Calculated properties

r²SCAN+rVV10 with HSE06 band edges gives a Sn substitutional on W in tungstenite (tungsten disulfide) (P6_3/mmc, hexagonal) (remark: a lower state may be missing) a highest stable charge of 0.00 e.
DD-RSH-CAM gives a B substitutional on O in hafnium silicate (I4_1/amd, tetragonal) (remark: a further charge may be stable) a highest stable charge of 5 e and a lowest stable charge of -3 e.
DD-RSH-CAM gives an Y substitutional on In in indium gallium zinc oxide (R3m, rhombohedral) (remark: the carriers may be the host's own; a charge may not be stable) a highest stable charge of 2 e.
r²SCAN with HSE06 band edges gives Pb on In's site in bixbyite In2O3 (Ia-3) (on the 24d site with 6 O neighbours at a mean 2.19 Å) (remark: a further charge may be stable; this method missed its lab check) a highest stable charge of 1 e and a lowest stable charge of 0.00 e.
HSE06 gives a H substitutional on Te in sphalerite zinc telluride (remark: this method missed its lab check) a highest stable charge of 1 e and a lowest stable charge of -2 e.
DD-RSH-CAM predicts that an interstitial Ti atom in cubic boron nitride (remark: a lower state may be missing; this method missed its lab check) has a highest stable charge of 4 e.
r²SCAN with HSE06 band edges gives Ba on Mg's site in MgO (Fm-3m) (remark: a further charge may be stable) a highest stable charge of 1 e and a lowest stable charge of 0.00 e.
HSE06 gives interstitial Li in ZrO2 (P42/nmc) (remark: a lower state may be missing; a further charge may be stable; this method missed its lab check) a highest stable charge of 1 e and a lowest stable charge of 0.00 e.
r²SCAN+rVV10 with HSE06 band edges gives In on Mo's site in 2H-MoSe2 (P63/mmc) (remark: a charge may not be stable; this method missed its lab check) a highest stable charge of 1 e and a lowest stable charge of -2 e.
DD-RSH-CAM gives Zr on Al's site in GaAl7N8 (Cm) (an ordered alloy, on the 4b site with 4 N neighbours at a mean 1.89 Å) (remark: a lower state may be missing; a further charge may be stable; this method missed its lab check) a highest stable charge of 1 e.
r²SCAN with HSE06 band edges gives a W substitutional on Sn in tetragonal rutile tin dioxide (remark: a further charge may be stable) a highest stable charge of 2 e and a lowest stable charge of 1 e.
DD-RSH-CAM predicts that interstitial Mo in trigonal Te (P3121) (remark: a lower state may be missing; a charge may not be stable; this method missed its lab check) has a highest stable charge of 2 e.